First-principles data

crystal, system, method, remark, result
elementary step CH3Cl* + * → CH3* + Cl* on tetragonal WSi2(112) with Si termination, -, RPBE//rev-vdW-DF2, -, forward activation barrier from the adsorbed reactant 0.71 eV; apparent activation energy relative to the gas-phase reactant 0.79 eV
splitting of SiH3OC(CH3)(CHC(CH3)(O))* on Rh(211) into co-product adsorbates acetylacetonate (acac*) and SiH3*, acac: acetylacetonate, optB88-vdW//rev-vdW-DF2, "the same calculation in rev-vdW-DF2 missed its lab check; a lower, chelated state may have been missed; the path may rise further; it probably has a faster way to split; only an estimate, as no saddle converged; further bonds break past the saddle", forward activation barrier from the adsorbed reactant 0.13 eV
the reaction CHCC* → CHC* + C* on Ir(211), -, optB88-vdW//rev-vdW-DF2, the same calculation in rev-vdW-DF2 missed its lab check, forward activation barrier from the adsorbed reactant 1.13 eV
reaction TiI* → Ti* + I* on Si-terminated TiSi(210) (axes b < c < a), -, optB88-vdW//rev-vdW-DF2, the same calculation in rev-vdW-DF2 missed its lab check; the top lies below the separated reactants or products, forward activation barrier from the adsorbed reactant 0.96 eV